Calculated properties

formula, space group, case, theory, remark, result
atomic H adsorbed on a free monolayer of h-BN, -, coverage 0.74 per nm², rev-vdW-DF2//r²SCAN+rVV10, not checked against measurements, "E_slab+ads − E_slab − E_ads,free -0.07 eV; ΔE_ads relative to ½ H2(g) 2.36 eV"
"hydroxylated m-ZrO2(-111), bridging OH coverage 4.5 nm⁻²", -, "reaction butanal → butanal* (bound by its C and its O), in-plane cell area 1.33 nm²", rev-vdW-DF2//r²SCAN+rVV10, r2SCAN+rVV10 missed its lab check on barriers; includes a rearrangement of the surface, reaction barrier from the adsorbed state 0.09 eV
hydrogen loss from adsorbed CHNH (CHNH* → CNH* + H*) on the Ni/Si-terminated NiSi(010) slab with bulk axes b < a < c, -, -, r²SCAN+rVV10//rev-vdW-DF2, the same calculation in rev-vdW-DF2 missed its lab check, activation energy from the adsorbed reactant 1.32 eV
gas-phase dissociative ionization e⁻ + MgEtCl → MgEt⁺ + Cl + 2 e⁻, -, -, B2GP-PLYP-D3(BJ)//ωB97X-D3(BJ), not checked against measurements, thermochemical threshold E_th(0 K) 11.21 eV
a-InGaZnO4, -, "O atom (bonded to 1 In, 1 Ga and 1 Zn; to 1 In, 1 Ga and 2 Zn without the defect; 2.60 Å from the defect) at an O vacancy holding one H (charge +1; as H on metal; the missing O was bonded to 1 In, 1 Ga and 1 Zn; nearest metals Zn at 1.9 Å, Ga at 2.0 Å, In at 2.2 Å, Ga at 2.6 Å and Ga at 2.9 Å)", r2SCAN, such values missed their lab check; a learned potential made the glass, NQCC C_Q for ¹⁷O 4.05 MHz; η (EFG) 0.46
the reaction SiHOCH3* → SiOCH3* + H* on Si-terminated NbSi2(10-12), -, -, harmonic transition-state theory on optB88-vdW//rev-vdW-DF2, the same calculation in rev-vdW-DF2 missed its lab check on barriers, "300 °C reverse rate constant per site at unit coverages, log10(k/s⁻¹) 9.4"
"aqueous conversion of [Cu(SO4)2(H2O)4]²⁻ (octahedral, doublet, ligand bound by 2 sulfuryl O) to [Cu(SO4)2(H2O)3]²⁻ (square pyramidal, doublet, ligand bound by 2 sulfuryl O)", -, "balanced by liquid water; ligand, in any protonation state: sulfate", PBE0-D3(BJ)/SMD//B3LYP-D4 with no outer waters, not checked against measurements, ΔG°(25 °C) -8.4 kJ/mol
Si(110) covered by a monolayer of hydrogen (one atom bound to each uppermost Si), -, "B2H6 adsorbed, 1.25 nm² periodic slab, gas held at 10 Pa", transition-state theory on rev-vdW-DF2//r²SCAN+rVV10, not checked against measurements, "log10 θ_eq of the intact molecule at 250 °C, neglecting reactions -8.8"
polar o-HfO2 co-doped on the cation sublattice with Ca (3.12%) and Nb (6.25%), -, "0 GPa, Hf29Nb2CaO64 quasirandom supercell, single configuration", r2SCAN, -, "mean strain-clamped static permittivity, electronic plus ionic 22.8; low-frequency dielectric constant along [100], the long axis, at constant strain 20.2; strain-clamped static dielectric constant ε_bb 25.2; static dielectric constant parallel to the polarization axis c at constant strain 23.1"
HfZrO4, Pc, "Ga on Hf's site, polar orthorhombic phase, Hf and Zr in alternate (001) planes, charge -2, spin 1/2, about C1 symmetry, nucleus: Zr with 7 O at 2.01 to 2.29 Å, 3.46 Å from the atom with the most spin", HSE06, this charge is never the stable one; the isotropic part lacks core polarization, "b(⁹¹Zr) (axial hf coupling, A∥ = a + 2b) -0.61 MHz"
the gas-phase ion-pair formation e⁻ + RuHF3 → RuHF2⁺ + F⁻ + e⁻, -, -, PBE0-D3(BJ)//ωB97X-D3(BJ), not checked against measurements; a ground state's spin is unsure, thermochemical threshold E_th(0 K) 10.35 eV
gaseous SnH2(NMe3)⁺, -, "doublet, cation of: dihydrido(trimethylamine)tin", ωB97X-D3(BJ), -, Hirshfeld charge q(Sn) 0.54 e; Hirshfeld charge q per single-atom H ligand on the central Sn -0.04 e; Hirshfeld charge on the trimethylamine ligand 0.53 e; Hirshfeld spin density on Sn 0.75; Hirshfeld ρ_s per terminal H at the central Sn 0.09; Hirshfeld spin population on the trimethylamine ligand 0.08
amorphous SiO2 with 4.1 OH per 100 Å² of surface, -, "reaction C5H13O3Si* + H* → C5H14O3Si at a full inhibitor layer of trimethoxy(propyl)silane (bound by Si(nPr)(OMe)3 + H* → SiC5H13O2* + CH4O; 2.8 per nm²), in-plane cell area 1.45 nm²", ωB97M-V//r²SCAN+rVV10, r2SCAN+rVV10 missed its lab check on layers' densities and losses; one patch of a glass that a learned potential made; the slab has a lower form, energy of reaction to the adsorbed products 2.76 eV; reaction energy including product desorption 3.84 eV; energy cost of desorbing the volatile by-product 1.07 eV
a-GaZnO (Ga:Zn = 1:5), -, "Ga atom (neighbours O at 1.84, 1.85 and 1.88 Å; nearest metal Zn at 2.83 Å; 1.7 Å from the defect) with the most spin in its sphere at an O vacancy holding one H (charge 0; as H on metal; the missing O was bonded to 1 Ga and 3 Zn; nearest metals Ga at 1.7 Å, Zn at 2.0 Å, Zn at 2.0 Å, Zn at 2.2 Å and Zn at 3.1 Å)", LAK on r²SCAN geometries, not checked against measurements; a learned potential made the glass; the isotropic part lacks core polarization; this form is never the stable one in HSE06, isotropic hyperfine coupling a_iso of gallium-69 1603 MHz; ⁶⁹Ga principal hyperfine coupling (smallest in magnitude) 1531 MHz; ⁶⁹Ga hyperfine principal value (intermediate in magnitude) 1534 MHz; largest-magnitude principal value of the ⁶⁹Ga hyperfine tensor 1742 MHz
SnS-type SnSe monolayer, -, "polar input structure, geometry optimized", LDA, not checked against measurements; it has no polar well, lattice constant along the armchair (AC) axis 4.197 Å; lattice constant along the zigzag direction 4.198 Å; distance between the top and bottom atomic planes 2.70 Å; metal off-centring along the armchair axis 0.003 Å
Sigma 25 (710)[001] symmetric tilt CSL boundary in Ta (BCC), -, -, r2SCAN, -, "largest interstitial void radius, measured to the nearest nucleus 2.44 Å"
the reaction CHCHCHCHC* → CHCHCHC* + CH* on Si-terminated C54-TiSi2(111), -, -, rev-vdW-DF2, this method missed its lab check; the surface itself rearranges, activation energy from the adsorbed reactant 1.22 eV
a shorted capacitor of polar (Pca21) Hf0.5Zr0.5O2 (001) between Mo(110) electrodes, -, "8 cation planes thick, ordered alloy, bcc Mo strained to fit the film, abrupt single-domain model, polarization counted from cubic fluorite, with 1/6 O removed for each outermost cation at its top interface, polarized toward the top interface", HSE06 band edges on the r²SCAN+rVV10 line-up, this method missed its lab check, electron barrier Φ_e at the interface with negative bound polarization charge 2.07 eV; electron Schottky barrier height with polarization pointing toward the interface 1.93 eV; E_F − E_V at the interface that the polarisation points away from 3.70 eV; depth of the valence-band maximum below the electrode Fermi level (P toward the interface) 3.84 eV
gas-phase ligand exchange SiH3N(CH3)2 + Zn(C2H5)2 → SiH3CH2CH3 + Zn(N(CH3)2)(C2H5), -, -, ωB97M-V//ωB97X-D3(BJ), -, Eckart tunnelling correction κ for the highest-energy TS at 100 °C 1; Eckart tunnelling correction κ for the highest-energy TS at 200 °C 1; Eckart tunnelling correction κ for the highest-energy TS at 300 °C 1; Eckart tunnelling correction κ for the highest-energy TS at 400 °C 1
Ga(NH3)⁺ formation from gas-phase GaCl(NH3) (e⁻ + GaCl(NH3) → Ga(NH3)⁺ + Cl + 2e⁻), -, -, r²SCAN-D4//ωB97X-D3(BJ), not checked against measurements, thermochemical threshold E_th(0 K) 9.91 eV
gas-phase dissociation CNMe → CH2NC + H, -, parent molecule: methyl isocyanide, B2GP-PLYP-D3(BJ)//ωB97X-D3(BJ), not checked against measurements, 0 K bond dissociation energy 3.98 eV
alpha-Al2O3, R-3c, "Mg on Al's site, charge -1, atom: O with 3 Al at 1.81 to 1.92 Å and 1 Mg at 1.95 Å, 1.9 Å from the defect", r²SCAN ΔSCF, such values missed their lab check, change in oxygen 1s binding energy from its perfect-crystal value -0.87 eV; initial-state contribution to the O 1s core-level shift relative to the perfect crystal -0.99 eV; ΔE_B(O 1s) due to final-state effects (vs. the pristine host) 0.12 eV
reaction OH* → H* + O* on Mo/N-terminated β-Mo2N(001), -, -, r²SCAN+rVV10//rev-vdW-DF2, not checked against measurements, "surface reaction energy ΔE, each adsorbate in its own cell -0.30 eV"
OH adsorbed on Al-terminated θ-CuAl2(001), -, -, RPBE//rev-vdW-DF2, the same calculation in rev-vdW-DF2 missed its lab check, energy of formation from H2O(g) and H2(g) -1.12 eV